DFT results

[r2SCAN meta-GGA] YSc2AlN4 (space group Pmmm): ΔH_f = -1.84 eV/atom
[r2SCAN meta-GGA] Pt3O8 (space group R-3), +2% equibiaxial strain in (0001): ε_⊥ (normal to the (0001) plane) = -1.183 %